Compound; Space group; Theory; Remark; Mixing enthalpy with respect to P4/nmm RbLiTe and P4/nmm KLiTe [meV/atom]
tetragonal ordered K₀.₅Rb₀.₅LiTe; P4mm; optB88-vdW; doubtful: it includes the strain energy of another functional's geometry; 4.592